First-principles data

| compound | system | functional | remark | result |
|---|---|---|---|---|
| gaseous CoH2 | name: cobalt dihydride | ωB97M-V//ωB97X-D3(BJ) | lacks the spin-orbit correction | change in cation energy upon geometry optimization from the neutral structure (cation rearranges) -2.93 eV |
| gaseous Ti(O)H2 | name: dihydridooxotitanium | ωB97M-V//ωB97X-D3(BJ) | - | change in cation energy upon geometry optimization from the neutral structure (cation rearranges) -3.85 eV; negative-ion energy change on relaxing from the neutral's geometry -0.37 eV |
| gaseous PdCp | name: (cyclopentadienyl)palladium | ωB97M-V//ωB97X-D3(BJ) | a structure keeps a stray imaginary mode | ΔE for cation relaxation from the neutral equilibrium structure -0.10 eV; energy of the relaxed, rearranged anion relative to the anion at the neutral geometry -0.31 eV |
| gaseous SnF4(OMe2) | name: (dimethyl ether)tetrafluorotin | ωB97M-V//ωB97X-D3(BJ) | - | E⁺(R_cation) − E⁺(R_neutral) for a cation made of weakly interacting fragments -1.48 eV; energy change of the anion on relaxation from the neutral geometry (anion consists of weakly bound fragments) -1.38 eV |
| gaseous GeH3(SiMe3) | name: (trimethylsilyl)germane | ωB97M-V//ωB97X-D3(BJ) | - | ΔE for cation relaxation from the neutral equilibrium structure -0.93 eV |
| gaseous GeH3(NiPr2) | name: (diisopropylamino)germane | ωB97M-V//ωB97X-D3(BJ) | - | ΔE for cation relaxation from the neutral equilibrium structure -0.43 eV |
| gaseous Pd(OH)2 | name: dihydroxopalladium | ωB97M-V//ωB97X-D3(BJ) | spin-contaminated | ΔE for cation relaxation from the neutral equilibrium structure -0.22 eV |
| gaseous ScMe3 | name: trimethylscandium | ωB97M-V//ωB97X-D3(BJ) | - | ΔE for cation relaxation from the neutral equilibrium structure -0.76 eV; negative-ion energy change on relaxing from the neutral's geometry -0.15 eV |